First-principles data

According to r2SCAN ΔSCF on r2SCAN+rVV10 geometries, an O atom (in a molecule with no bond to the surface; bonded to H and P; donating an H bond to O) of intact adsorbed BuPO3H2 on a-SiO2 with OH coverage of 4.1 nm⁻² (at a coverage of 0.69/nm²) (remark: not checked against measurements; one small patch, and a learned potential made the glass; the surface is metastable, as it has a lower form) has a core-level O 1s binding-energy shift (relative to O bonded to H and P in gaseous BuPO3H2) of -0.66 eV, an initial-state part of the O 1s shift (relative to O bonded to H and P in gaseous BuPO3H2) of 0.30 eV and a final-state (screening) part of the O 1s shift (relative to O bonded to H and P in gaseous BuPO3H2) of -0.96 eV.
According to rev-vdW-DF2, Sn single atom on pristine 1H-phase NbS2 monolayer, free-standing (remark: the same calculation in r2SCAN+rVV10 missed its lab check) has a binding energy (at its deepest site, against the free atom, positive if bound) of 4.25 eV, an energy relative to the free atom (at the transition state for passing through) of 1.12 eV, an energy relative to bulk Sn (at its deepest site) of -0.96 eV and an energy relative to bulk Sn (at the transition state for passing through) of 4.41 eV.
At the DFT-PBEsol level, intermetallic YMgIn (P-62m) (geometry optimized at the r²SCAN level) shows a ballistic conductance per area (across the (0001) plane) of 0.131 ×10¹⁵ S/m², a ballistic conductance per area (across the (10-10) plane) of 0.0714 ×10¹⁵ S/m², a ballistic conductance per area (across the (11-20) plane) of 0.0704 ×10¹⁵ S/m² and a ballistic conductance per area (across the (10-11) plane) of 0.117 ×10¹⁵ S/m².
At the DFT (r2SCAN) level, an O atom (neighbours Ga at 1.96 Å (which has 4 O), Ga at 1.97 Å (4 O), Zn at 2.07 Å (3 O), Zn at 2.07 Å (4 O); 1.94 Å from the defect) at an O vacancy holding one H (charge +1; as H on metal; the missing O was bonded to 1 In, 1 Ga and 1 Zn; nearest metals Zn at 1.8 Å, Ga at 2.2 Å, In at 2.2 Å, Ga at 3.2 Å and Zn at 3.7 Å) in underdense amorphous InGaZnO4 of density 4.75 g/cm³ (remark: not checked against measurements; a learned potential made the glass; without the cell's charged background, about 0.2 eV higher per unit of positive charge; with the core hole its sign may differ) shows an initial-state O 1s binding-energy shift (relative to its element's mean in the defect-free film) of 1.01 eV and an initial-state O 1s binding-energy shift (relative to the same atom without the defect) of 0.94 eV.
At the ωB97M-V//ωB97X-D3(BJ) level, the gas-phase ion-pair formation e⁻ + IrCl3(NH2) → IrCl3⁻ + NH2⁺ + e⁻ (remark: not checked against measurements; a ground state's spin is unsure) shows a thermochemical threshold energy at 0 K of 10.09 eV.
At the transition-state theory on optB88-vdW//r2SCAN+rVV10 level, the reaction Hf(NMe2)4 → Hf(NMe2)3* + NMe2* (Hf(NMe2)4 = tetrakis(dimethylamido)hafnium) at a full inhibitor layer of 2,2,6,6-tetramethyl-3,5-heptanedione (enol) (bound by Hthd → C11H19O2* + ½ H2; 1.3 per nm²) on bare W(110) (1.48 nm² cell, gas at 10 Pa) (remark: not checked against measurements; with estimated vibrations) shows a log10 of the rate constant of the reaction from the adsorbed state in s⁻¹ (250 °C) of -8.4.
According to DFT (LDA), the polar Pca2₁ phase of ZrO2 with 6.25 cat.% Y and compensating vacancies on 1.56% of O sites (film orientation (001), biaxial strain +3%, alloy model: one Zr30Y2O63 SQS, domain state: single, tensor axes: 1 = long axis, 3 = P direction from the fluorite reference) (remark: not checked against measurements) has an elastic constant C44 of 75 GPa, an elastic constant C55 of 58 GPa and an elastic constant C66 of 86 GPa.
According to DFT-PBEsol, Ru(0001) with 0.25 ML of adsorbed N (remark: the added element's arrangement is assumed) has a work function of 5.4 eV.